According to r2SCAN+rVV10//rev-vdW-DF2, the reaction Hf(NH2)Cl2* → Hf(HCl)(NH)Cl* on Hf/N-terminated HfN(100) (remark: this method puts whole depositions too far uphill) has a reaction energy at infinite separation of the adsorbed species of 2.33 eV. At the rev-vdW-DF2 level, N2H4(ads) → NH2NH(ads) + H(ads) on Ru(0001) with 2.9 nm⁻² of preadsorbed trimethylenemethane (1.02 nm² cell, tmm: trimethylenemethane) (remark: not checked against measurements) shows a reaction energy at infinite separation of the adsorbed species of -0.63 eV. At the ωB97M-V//r2SCAN+rVV10 level, the reaction Cr(CO)6 → Cr(CO)5* + CO (neutral ligand's displacement) on hydroxylated monoclinic HfO2(-111) with 2.3 terminal and 2.3 bridging OH/nm² (1.31 nm² supercell) (remark: not checked against measurements) shows an energy change on going from the separated reactants to the separated products of -0.04 eV, an energy change from separated reactants to products still adsorbed on the surface of -0.63 eV and a desorption energy of the gas-phase product of 0.59 eV. At the rev-vdW-DF2 level, the dissociation of adsorbed COOH into adsorbed CO2 and H on Si/Ti-terminated C54 TiSi2(131) (a < b < c setting) (remark: not checked against measurements) shows a reaction energy at infinite separation of the adsorbed species of -0.57 eV.